First-principles data

## gaseous VBr⁻, quartet, anion of: vanadium monobromide
ωB97X-D3(BJ) results
remark: a ground state's spin is unsure
R_V–Br: 2.494 Å

## gaseous VBr4, name: vanadium tetrabromide
ωB97X-D3(BJ) results
V(center)–Br(ligand) distance: 2.260 Å
minimum Br-V-Br angle: 108 deg
maximum Br-V-Br angle: 110 deg